Computed values

At the r2SCAN + spin-orbit coupling level, Mo2MnFe3 (P63/mmc) shows a μ_orb of Mn (spins ∥ c) of 0.006 μ_B, a μ_orb of Fe (spins ∥ c) of 0.051 μ_B and an orbital moment μL of Mn for spins parallel to the a axis of 0.005 μ_B.